First-principles data

We ran r2SCAN on the (010) face of edgarbaileyite (Hg6Si2O7) and found that its ionization potential (IP) is 5.86 eV.